{"compound": "TaNb2Te5", "space_group": "C2/m", "method": "r²SCAN+rVV10", "calculated density [g/cm^3]": 7.81, "energy above the convex hull of competing phases [meV atom⁻¹]": 10, "E_coh [eV per atom]": 4.80, "DOS at the Fermi level [per eV per atom]": 0.33}
{"compound": "Au3BO4", "space_group": "C2", "method": "DFT-HSE06", "computed direct gap E_g^dir [eV]": 1.96}
{"compound": "NaPb2BiTeSe3", "space_group": "No. 47", "method": "r²SCAN+rVV10", "calculated density [g/cm^3]": 7.34, "energy above the convex hull of competing phases [meV atom⁻¹]": 89, "E_coh [eV per atom]": 3.19, "DOS at the Fermi level [per eV per atom]": 0.04}
{"compound": "Ti2Mn3Si", "space_group": "R-3m", "method": "DFT-r2SCAN", "calculated density [g/cm^3]": 5.91, "DOS at the Fermi level [per eV per atom]": 0.582}
{"compound": "(2 1 0) Co3NiAlSi3 surface", "space_group": "No. 1", "system": "NM calculation", "method": "DFT-r2SCAN", "surface energy per unit area [J/m^2]": 2.15}
{"compound": "LaRuF7", "space_group": "No. 19", "method": "r²SCAN+rVV10", "V/N [Å^3/atom]": 12.9}
{"compound": "NiGe2O6", "space_group": "No. 136", "method": "r²SCAN+U", "magnetization M [Bohr magnetons per atom]": 0.00}
{"compound": "Ta2Ni4Ir3Se", "space_group": "No. 119", "method": "r²SCAN+rVV10", "V/N [Å^3/atom]": 14.4}
{"compound": "lanthanum(III) oxide (La2O3)", "space_group": "No. 167", "system": "(10-10) surface", "method": "DFT-r2SCAN", "surface energy per unit area [J/m^2]": 0.98}
{"compound": "Mg2Ga2O3", "space_group": "No. 8", "method": "DFT-r2SCAN", "magnetization M [Bohr magnetons per atom]": 0.00}
{"compound": "BiMnO3", "space_group": "P21/c", "method": "r²SCAN+U", "V/N [Å^3/atom]": 12.2}
{"compound": "(10-13) La2Be2GaGe surface", "space_group": "No. 186", "method": "DFT-r2SCAN", "surface energy per unit area [J/m^2]": 1.17}